Computed values

We ran HSE06 ΔSCF on r2SCAN+rVV10 geometries on a C atom (bonded to 3 H and O) of intact adsorbed Hf(MeCp)2Me(OMe) on hydroxylated (-111) surface of monoclinic HfO2 with 2.3 terminal and 2.3 bridging OH groups per nm² (adsorbed at an areal density of 0.76/nm²) (remark: its lab check passed, but had no case like this) and found that its binding energy Eb of the carbon 1s level with respect to the vacuum level of the surface without adsorbates (calibrated to one measured line) is 291.18 eV.
We ran PBEsol ΔSCF on r2SCAN+rVV10 geometries on a C atom (bonded to H, 2 C and Hf; one of 10 alike) of intact adsorbed HfCp2Cl2 on Ru(0001), with a quarter layer of O in hcp hollows (2×2) (coverage 0.99 per nm²) (remark: its lab check passed, but had no case like this) and found that its Fermi-referenced C 1s XPS binding energy calibrated to a single measured peak is 284.38 eV.
We ran PBEsol ΔSCF on r2SCAN+rVV10 geometries on a C atom (in C7H18NSi, which has no bond to the surface; bonded to 2 H and 2 C; one of 2 alike) of reacted trimethyl(pyrrolidino)silane (turned into C7H18NSi (with H from the slab, with no bond to the surface)) on O-terminated TiN(111) (1 ML of O on the sites of the next N layer, with H on one third of the O atoms) (adsorbed at an areal density of 1.08/nm²) (remark: its lab check passed, but had no case like this; an idealized termination; other products may be lower; the hole is probably overscreened in this small cell; a charge-transfer final state, so the main line may lie higher) and found that its Fermi-referenced C 1s XPS binding energy calibrated to a single measured peak is 286.51 eV.
When a C atom (in C7H20HfN3; bonded to 3 H and C; one of 2 alike) of the adsorbed product of the step O-Hf(NEtMe)3* + MeNH2 → O-Hf(NHMe)(NEtMe)2* + HNEtMe (earlier: Hf(NEtMe)4 binds at O-H and loses NEtMe as HNEtMe) on α-cristobalite SiO2(101) with 4.9 Q³ silanols/nm² (adsorbed at an areal density of 0.61/nm²) is calculated with r2SCAN ΔSCF on r2SCAN+rVV10 geometries (remark: its lab check passed, but had no case like this; the product may have lower forms), the binding energy Eb of the carbon 1s level with respect to the vacuum level of the surface without adsorbates (calibrated to one measured line) is 289.75 eV.
We ran HSE06 ΔSCF on r2SCAN+rVV10 geometries on a C atom (bonded to 3 H and Si; one of 3 alike) of intact adsorbed SiMe3(NMe2) on clean α-Al2O3(0001) slab (adsorbed at an areal density of 0.73/nm²) (remark: its lab check passed, but had no case like this) and found that its binding energy Eb of the carbon 1s level with respect to the vacuum level of the surface without adsorbates (calibrated to one measured line) is 289.45 eV.
We ran PBEsol ΔSCF on r2SCAN+rVV10 geometries on a C atom (in C2H5; bonded to 2 H and C, and to Si of the surface) of reacted GaEt3 (split into C4H10Ga (on Si) and C2H5 (on Si)) on Si(100)-p(2×2) (clean, buckled dimers) (adsorbed at an areal density of 0.85/nm²) (remark: its lab check passed, but had no case like this; other products may be lower) and found that its binding energy Eb of the carbon 1s level with respect to the vacuum level of the surface without adsorbates (calibrated to one measured line) is 289.22 eV.
When a C atom (bonded to 2 F and C, and to Ir of the surface) of intact adsorbed hexafluorobutadiene on (2×2) phase of fcc-site O on Ir(111) at 1/4 ML coverage (adsorbed at an areal density of 0.98/nm²) is calculated with r2SCAN ΔSCF on r2SCAN+rVV10 geometries (remark: its lab check passed, but had no case like this; at best metastable, as a reacted form is lower; a bond of the surface opens), the Fermi-referenced C 1s XPS binding energy calibrated to a single measured peak is 287.62 eV.
When a C atom (bonded to 3 H and C) of intact adsorbed BuSH on clean Mo(110) (adsorbed at an areal density of 0.89/nm²) is calculated with RPBE ΔSCF on r2SCAN+rVV10 geometries (remark: its lab check passed, but had no case like this; at best metastable, as a reacted form is lower; the hole is probably overscreened in this small cell), the Fermi-referenced C 1s XPS binding energy calibrated to a single measured peak is 285.08 eV.
When a C atom (in C8H12Pt; bonded to H and 2 C, and to Ru of the surface; C-C 1.46 to 1.47 Å, C-surface Ru 2.33 Å) of reacted Pt(MeCp)Me3 (split into C8H12Pt (on Al and Ru), CH3 (on Al and Ru) and H (on Ru)) on clean RuAl(110) (adsorbed at an areal density of 1.00/nm²) is calculated with r2SCAN ΔSCF on r2SCAN+rVV10 geometries (remark: its lab check passed, but had no case like this; other products may be lower), the Fermi-referenced C 1s XPS binding energy calibrated to a single measured peak is 283.66 eV.
We ran PBEsol ΔSCF on r2SCAN+rVV10 geometries on a C atom (in C4H11NSi; bonded to 2 H, N and C) of the adsorbed product of the step N-SiH2(NEt2)* + H → N-SiH2(NEtCHMe)* + H2 (earlier: SiH2(NEt2)2 binds at N-H and loses NEt2 as HNEt2) on β-Si3N4(0001) with 6.0 NH2 and 6.0 NH per nm² (coverage 0.67 per nm²) (remark: its lab check passed, but had no case like this; the product may have lower forms) and found that its binding energy Eb of the carbon 1s level with respect to the vacuum level of the surface without adsorbates (calibrated to one measured line) is 290.06 eV.
When a C atom (in C3H9Si; bonded to 3 H and Si; one of 3 alike) of reacted SiHMe3 (split into C3H9Si (on Co) and H (on Co)) on clean Co(0001) (adsorbed at an areal density of 1.19/nm²) is calculated with RPBE ΔSCF on r2SCAN+rVV10 geometries (remark: its lab check passed, but had no case like this; other products may be lower), the Fermi-referenced C 1s XPS binding energy calibrated to a single measured peak is 283.47 eV.
When a C atom (bonded to 3 F and C; C-F 1.34 to 1.35 Å, C-C 1.52 Å) of intact adsorbed hexafluoroacetylacetone (enol) on bare C54-phase TiSi2(001) (adsorbed at an areal density of 0.64/nm²) is calculated with PBEsol ΔSCF on r2SCAN+rVV10 geometries (remark: its lab check passed, but had no case like this; the thin slab distorts; the surface is metastable, as it has a lower form), the Fermi-referenced C 1s XPS binding energy calibrated to a single measured peak is 292.13 eV.